Formula; Symmetry; Case; Functional; Remark; γ_surf [J m⁻²]
lanthanum disilicide (LaSi2); P4332, no. 212; (520) face; r²SCAN; -; 0.71
As10CdCs4Sb4(22-3) surface; C2, no. 5; -; r2SCAN+rVV10; perhaps lowered by a distortion; 0.18